Simulation summary

| Compound | Symmetry | Case | Theory | Result |
|---|---|---|---|---|
| Cu2Ni(CN)3 | Cmc21 | - | r²SCAN | highest magnetic moment on any atom 0.89 μ_B; magnetization 0.00 T; energy by which FM order is favored over the best competing order -5 meV per magnetic atom |
| Sr2GaOsO6 | P4/mmm | - | r²SCAN | highest magnetic moment on any atom 1.12 μ_B; magnetization 0.25 T |
| TlC8F | P3 | NSP calculation | r²SCAN+rVV10 | bulk modulus 103 GPa |
| KTcCuH9 | Amm2 | - | GGA-PBE | mass density 2.54 g cm⁻³; energy relative to competing phases 28 meV atom⁻¹; E_coh 2.73 eV atom⁻¹ |
| Pd3F8 | C2/m | - | r²SCAN | formation energy per atom -1.44 eV atom⁻¹ |
| TiBe2Si2 | I4/mmm | - | GGA-PBE | calculated VBM–CBM gap 0.00 eV |
| SrPtSi | P6_3/mmc | - | r²SCAN | atomic volume 23.3 Å³ per atom |
| SbSBr | R-3m | - | rev-vdW-DF2 | formation energy per atom -0.42 eV atom⁻¹ |
| KSi2N3 | Cmc2_1 | - | derived from the RPA on formation and cohesion (on PBEsol's orbitals) | ΔEf per N atom (RPA) -2.01 eV |
| KFePdF6 | Pmma | - | HSE | calculated direct band gap 2.97 eV; mass density 3.82 g cm⁻³ |
| gamma-triphosphorus pentanitride | - | - | r²SCAN | net spin moment 0.00 Bohr magnetons per atom |
| TlCaF5 | P4/mmm | - | optB86b-vdW | formation energy per atom -2.74 eV atom⁻¹ |
| RbNa2SbS4 | I-42m | - | r²SCAN+rVV10 | formation energy per atom -1.00 eV atom⁻¹ |
| K2LiGaF6 | Fm-3m | - | HSE | net spin moment 0.00 Bohr magnetons per atom |
| M'-type erbium tantalate | - | - | r²SCAN | mass density 9.54 g cm⁻³; energy relative to competing phases -69 meV atom⁻¹ |
| NaLaCr2O8 | I-4 | - | r²SCAN | elastic shear modulus 30 GPa; Young's modulus E 79 GPa |